1. WSeS (C2/m): OFR2 (remark: doubtful: it includes the strain energy of another functional's geometry) energy of mixing from WSe2 and WS2 in the P63/mmc structure 0.794 meV/atom